RPBE//rev-vdW-DF2 run on the reaction MoO(OH)Br2* → MoOBr2* + OH* on Mo(111) (remark: this method puts whole depositions too far uphill) finished: reaction energy (each species adsorbed separately) = -0.58 eV
PBEsol on rescaled r2SCAN geometries run on iridium (space group Fm-3m), free-standing (110) nanofilm (thickness 3 nm), 22 atomic layers, 300 K, current along [1-10] (remark: not checked against measurements) finished: ballistic conductance per width = 59.0 G₀/nm, ballistic conductance per cross-sectional area = 1.53 ×10¹⁵ S/m², ratio to the bulk's ballistic conductance per area = 0.751, ratio to the bulk's conductivity (at the same constant relaxation time) = 0.606
HSE06 ΔSCF run on (001)-oriented monoclinic HfO₂ on amorphous SiO₂, O atom (bonded to 2 Si at 1.64 to 1.65 Å and 1 Hf at 2.48 Å; 1.7 Å from the defect's centre; 0.7 Å into the amorphous SiO2 from the interface) at an O vacancy (charge +2; 0.2 Å into the monoclinic HfO2 from the interface) in a stack (remark: atoms' shifts narrowly missed their lab check; one small model of the interface; includes a wider rearrangement of the stack; atoms move off their sites; the defect has rebonded away from its first site; not converged with the cell's size) finished: core-level O 1s binding-energy shift (relative to the same atom without the defect) = 1.98 eV
scalar-relativistic r2SCAN run on isolated system of one neutral gallium atom and one neutral gold atom, lowest electronic state found, classical scattering by the repulsive part of the potential, by centre-of-mass energy (remark: not checked against measurements) finished: momentum-transfer cross section (at 100 eV) = 4.70 Å², momentum-transfer cross section (at 300 eV) = 3.06 Å², momentum-transfer cross section (at 1000 eV) = 1.72 Å², momentum-transfer cross section (at 3000 eV) = 0.962 Å²
transition-state theory on optB88-vdW//r2SCAN+rVV10 run on bare TiSi₂ (C54) (001), reaction C3H9Si* + H2O → C3H10Si + OH* at a full inhibitor layer of (dimethylamino)trimethylsilane (bound by SiMe3(NMe2) → SiC3H9* + C2H6N*; 1.3 per nm²), 1.57 nm² cell, gas at 10 Pa (remark: r2SCAN+rVV10 missed its lab check on layers' densities and losses; the slab has a lower form; with estimated vibrations) finished: Arrhenius activation energy of the reaction from the adsorbed state (250 °C) = 0.39 eV, log10 of the rate constant of the reaction from the adsorbed state in s⁻¹ (250 °C) = 8.5, log10 of the reverse rate constant in s⁻¹ (250 °C) = 2.1, log10 of the rate constant of desorption of the gaseous product in s⁻¹ (250 °C) = 12.6, log10 of the reaction probability per collision (250 °C) = -2.0
harmonic transition-state theory on RPBE//rev-vdW-DF2 run on the reaction Al(iPr-amd)(CH3)2* → Al(iPr-amd)(CH3)* + CH3* on Al/Ni-terminated NiAl(110), iPr-amd: N,N'-diisopropylacetamidinate (remark: the reactant is unbound in this method, so this means little) finished: log10 of the forward rate constant in s⁻¹ (200 °C) = 0.2, log10 of the forward rate constant in s⁻¹ (300 °C) = 1.9, log10 of the forward rate constant in s⁻¹ (400 °C) = 3.1
PBEsol ΔSCF on r2SCAN+rVV10 geometries run on bare α-Al₂O₃ (0001) substrate, C atom (in C2H5Zn; bonded to 2 H, C and Zn) of reacted ZnEt2 (split into C2H5Zn (on O) and C2H5 (on Al)), coverage 0.73 per nm² (remark: not checked against measurements; other products may be lower) finished: core-level C 1s binding-energy shift (relative to C bonded to 2 H, C and Zn in gaseous ZnEt2) = -0.64 eV
r²SCAN run on silicon (space group Fd-3m), 30° Shockley partial dislocation with an N interstitial, Burgers vector 1/6⟨112⟩, line along ⟨110⟩, glide plane (111), core structure: glide set, with its core atoms paired along the line, one defect per 15.4 Å of line finished: distance from N to its nearest atom (in the bulk, charge 0) = 1.72 Å, Löwdin charge of N (in the bulk, charge 0) = -0.94 e, Hirshfeld moment of N (in the bulk, charge 0) = 0.04 μB, relaxation volume (in the bulk, charge 0) = 4.6 Å³
r²SCAN run on amorphous In-Ga-O with In:Ga = 1:5, O atom (bonded to 3 Ga; 3.38 Å from the defect) at an O vacancy (charge +2; the missing O was bonded to 1 In and 2 Ga; nearest metals Ga at 2.0 Å, In at 2.4 Å, Ga at 2.5 Å, Ga at 3.4 Å and Ga at 3.7 Å) (remark: such values missed their lab check; a learned potential made the glass; the structure isn't a minimum in HSE06; includes a lasting rearrangement of the glass) finished: quadrupole coupling C_Q of ¹⁷O = 5.79 MHz, field-gradient asymmetry η = 0.15
r2SCAN+rVV10 run on p-OSG (SiCOH) with 2 CH3 per 3 Si (cell composition Si₂₇C₁₈O₄₅H₅₄), one CO molecule, at one cell's bottleneck, centred 2.83 Å from the nearest atom of the undisturbed glass, closest contact C to H 2.77 Å, at the transition state (remark: the glass is a bond-switching model; the top is approximate, as no saddle converged) finished: harmonic wavenumber of the guest with the glass held still (highest mode) = 2190 cm-1, harmonic wavenumber of the guest with the glass held still (2nd highest mode) = 90 cm-1, harmonic wavenumber of the guest with the glass held still (3rd highest mode) = 40 cm-1, harmonic wavenumber of the guest with the glass held still (4th highest mode) = 40 cm-1, harmonic wavenumber of the guest with the glass held still (5th highest mode) = 40 cm-1
transition-state theory on r2SCAN+rVV10 run on amorphous SiO2 with 4.1 OH per nm², (cyclopentadienyl)tris(dimethylamido)hafnium adsorbed on a full inhibitor layer of butanoic acid (bound by nPrCOOH + OH* → C4H7O2* + H2O; 3.4 per nm²), 1.45 nm² cell (remark: not checked against measurements; one patch of a glass that a learned potential made; the slab has a lower form; with estimated vibrations) finished: Arrhenius activation energy of molecular desorption (250 °C) = 0.73 eV, log10 of the prefactor of molecular desorption in s⁻¹ (250 °C) = 19.1, log10 of the rate constant of molecular desorption in s⁻¹ (150 °C) = 10.4, log10 of the rate constant of molecular desorption in s⁻¹ (250 °C) = 12.1
r2SCAN+rVV10 run on clean InP (110) facet, reaction Al (adatom) + In (top layer) → Al (top layer) + In (adatom) (an adatom's exchange into the top layer), 1.47 nm² cell (remark: not checked against measurements) finished: activation barrier = 0.81 eV, reverse barrier (from an intermediate) = 1.75 eV
ωB97X-D3(BJ) run on gaseous CrF3⁺, triplet, cation of: chromium trifluoride finished: zero-point energy = 0.203 eV
transition-state theory on r2SCAN+rVV10 run on W (110), bare, reaction [C6H13S]* + MoCl5 → Cl* + [C6H13S]MoCl4 at a full inhibitor layer of hexanethiol (bound by HexSH → C6H13S* + ½ H2; 6.1 per nm²), 1.48 nm² cell, gas at 10 Pa (remark: not checked against measurements; each molecule is taken to wait as the bound ion; from a constrained structure, not a true saddle; the adsorbed precursor is ionized, so this holds only at about one per cell; the final products' energy is unknown; the top may be a constrained point on the way into the layer; with estimated vibrations) finished: log10 of the net rate per site in s⁻¹, ignoring competing reactions (250 °C) = -23.9, log10 of the net rate per site in s⁻¹, ignoring competing reactions (400 °C) = -18.7, log10 of the net rate per site in s⁻¹, ignoring competing reactions (550 °C) = -15.4
r²SCAN run on Al self-diffusion along the Σ19 (331)[1-10] symmetric tilt grain boundary in fcc Al (remark: this method missed its lab check) finished: migration barrier of the Al vacancy (along [1-10]) = 0.32 eV, migration barrier of the Al vacancy (along [11-6]) = 0.70 eV, migration barrier of the Al self-interstitial (along [1-10]) = 0.30 eV
GGA-PBEsol run on polar orthorhombic (Pca21) Hf0.5Zr0.5O2 with Y on 6.25% of the cation sites, Ce on 3.12% of the cation sites and compensating vacancies on 1.56% of the O sites, stress-free, one quasi-random Zr15Hf14Y2CeO63 cell, uniform polarization reversal through the tetragonal structure (remark: the same calculation in r2SCAN+rVV10 missed its lab check; real films switch at far lower fields) finished: intrinsic coercive field from the path's steepest slope (forward) = 9.8 MV/cm, intrinsic coercive field from the path's steepest slope (backward) = 6.7 MV/cm